Calculated properties

Formula; System; Functional; Remark; Result
unsupported (011) nanosheet comprising 8 cationic layers of orthorhombic Pca21-ZrO₂; polar axis c, with 3 H2O taken up on each face per 38 Å² cell; r2SCAN+rVV10; not checked against measurements; "average M–H₂O bond length for H₂O attached to 1 metal center at the P− surface 2.35 Å; average Bader charge of H₂O coordinated to 1 cation on the negatively polarized surface 0.01 e"
free-standing α-Al₂O₃(0001) slab (corundum, R3̄c) with 8 cation layers; indexed on a 4.8 × 4.8 × 13.0 Å cell, with 2 HF taken up on each face per 20 Å² cell; r2SCAN+rVV10; "not checked against measurements; sensitive to the arrangement of H"; "average bond length of H₂O bonded to 1 cation on the surface with the higher vacuum level 1.94 Å; average Bader charge of H₂O bonded to 1 cation on the surface with the higher vacuum level 0.00 e"